crystal; symmetry; system; method; remark; result
C6H10Cl4N4Pt; P-1; at 2 GPa; MS0; doubtful; hole effective mass mh* harmonically averaged over directions 3.984 mₑ
Cs2InCrCl6; Fm-3m; -; r²SCAN; not the ground state; "hole effective mass mh* harmonically averaged over directions 0.266 mₑ; maximum local spin moment 2.882 Bohr magnetons"
CsPbI3; Cmcm; -; LAK; doubtful; hole effective mass mh* harmonically averaged over directions 0.675 mₑ
K3AsP2; C2/c; +0.8% axial strain in the [100] direction; optPBE-vdW; doubtful; hole effective mass mh* harmonically averaged over directions 2.720 mₑ
Cs2SF2Br4; I4/mmm; -; r²SCAN; -; hole effective mass mh* harmonically averaged over directions 1.376 mₑ
HgAs2; Pna2_1; at the lattice parameters of ZnAs2; HSE; doubtful; hole effective mass mh* harmonically averaged over directions 0.333 mₑ
Ti3Ni3GeSi2; Imm2; -; r²SCAN; -; "hole effective mass mh* harmonically averaged over directions 0.888 mₑ; optical transition energy (median) 2.806 eV"
2H-SnS2; -; +2.4% [1-100]/[11-20] shear strain; GLLB-SC; doubtful; hole effective mass mh* harmonically averaged over directions 0.628 mₑ
α-B2O3; P3121; +3% uniaxial strain along [0001], other dimensions held; GLLB-SC; doubtful; hole effective mass mh* harmonically averaged over directions 4.180 mₑ
BaMgC2N4; R-3m; -; WC; doubtful; hole effective mass mh* harmonically averaged over directions 0.989 mₑ
BaLaNaS3; Cmcm; -; r²SCAN; -; hole effective mass mh* harmonically averaged over directions 1.418 mₑ
SiO2; P2_1/c; -1.5% (100) biaxial strain; GGA-PBEsol; doubtful; hole effective mass mh* harmonically averaged over directions 2.803 mₑ